First-principles data

the aqueous [CeF₃(H₂O)₅]⁺ ion (DD-8 geometry, singlet) was studied in B3LYP-D4/C-PCM with no outer waters, where its highest harmonic vibrational frequency equals 3834 cm⁻¹.

[Fe(C₂H₆O₇P₂)(OH)(H₂O)₃] in water (octahedral, sextet, ligand bound by 2 phosphoryl O, protonated at alcohol O and phosphoryl O ×2; ligand, in any protonation state: 1-hydroxyethane-1,1-diphosphonate) was studied in B3LYP-D4/C-PCM with no outer waters, where its highest harmonic vibrational frequency equals 3822 cm⁻¹.

aqueous [Ga(C4H4O4)(H2O)5]⁺ (octahedral, singlet, ligand bound by 1 carboxyl O; ligand, in any protonation state: succinate) was studied in B3LYP-D4/C-PCM with no outer waters, where its highest harmonic vibrational frequency equals 3795 cm⁻¹.

[Al(SO₄)(OH)(H₂O)₄] in water (octahedral, singlet, ligand bound by 1 sulfuryl O; ligand, in any protonation state: sulfate) was studied in B3LYP-D4/C-PCM with no outer waters, where its highest harmonic vibrational frequency equals 3853 cm⁻¹.

the Si(C₆H₄O₂)₃²⁻ ion in water solution (octahedral, singlet, ligand bound by 6 phenolic O; ligand, in any protonation state: catecholate) was studied in B3LYP-D4/C-PCM with no outer waters, where its highest harmonic vibrational frequency equals 3192 cm⁻¹.

Within B3LYP-D4/C-PCM with no outer waters, [Cd(SO₄)(H₂O)₅] in water (octahedral, singlet, ligand bound by 1 sulfuryl O; ligand, in any protonation state: sulfate) is found to have a highest harmonic vibrational frequency of 3829 cm⁻¹.

aqueous [Zr(C4H4O6)(H2O)6]²⁺ (square antiprismatic, singlet, ligand bound by 1 alcohol O and 1 carboxyl O, protonated at alcohol O and carboxyl O; ligand, in any protonation state: L-tartrate) was studied in B3LYP-D4/C-PCM with no outer waters, where its highest harmonic vibrational frequency equals 3828 cm⁻¹.

Within B3LYP-D4/C-PCM with no outer waters, aqueous [Ru(C3H4N2)(OH)(H2O)4]⁺ (octahedral, singlet, ligand bound by 1 ring N, protonated at ring N; ligand, in any protonation state: pyrazole) is found to have a highest harmonic vibrational frequency of 3816 cm⁻¹.

the GeF₄(OH)₂²⁻ ion in water solution (singlet state, octahedral geometry) was studied in B3LYP-D4/C-PCM with no outer waters, where its highest harmonic vibrational frequency equals 3810 cm⁻¹.

aqueous [Zr(H3SiO4)(OH)3(H2O)2] (distorted octahedral, singlet, ligand bound by 1 O, protonated at O ×3; ligand, in any protonation state: silicate) was studied in B3LYP-D4/C-PCM with no outer waters, where its highest harmonic vibrational frequency equals 3854 cm⁻¹.

the aqueous [Cu(C₃H₆NO₂)(H₂O)₄]⁺ ion (octahedral, doublet, ligand bound by 1 amine N and 1 carboxyl O; ligand, in any protonation state: β-alaninate) was studied in B3LYP-D4/C-PCM with no outer waters, where its highest harmonic vibrational frequency equals 3844 cm⁻¹.

the aqueous [TiCl₂(H₂O)₄]⁺ ion (octahedral, one unpaired electron) was studied in B3LYP-D4/C-PCM with no outer waters, where its highest harmonic vibrational frequency equals 3814 cm⁻¹.

the [TiO(C₂H₅NO₂)(H₂O)₄]²⁺ complex in water (distorted octahedral, singlet, ligand bound by 1 carboxyl O, protonated at amine N; ligand, in any protonation state: glycinate) was studied in B3LYP-D4/C-PCM with no outer waters, where its highest harmonic vibrational frequency equals 3841 cm⁻¹.

[VO₂(H₃SiO₄)(OH)]⁻ in aqueous solution (tetrahedral, singlet, ligand bound by 1 O, protonated at O ×3; ligand, in any protonation state: silicate) was studied in B3LYP-D4/C-PCM with no outer waters, where its highest harmonic vibrational frequency equals 3813 cm⁻¹.

Within B3LYP-D4/C-PCM with no outer waters, the [Cd(C₃H₄N₂)(H₂O)₅]²⁺ complex in water (octahedral, singlet, ligand bound by 1 ring N, protonated at ring N; ligand, in any protonation state: pyrazole) is found to have a highest harmonic vibrational frequency of 3830 cm⁻¹.

Within B3LYP-D4/C-PCM with no outer waters, aqueous [La(NH3)(H2O)7]³⁺ (square antiprismatic, singlet) is found to have a highest harmonic vibrational frequency of 3840 cm⁻¹.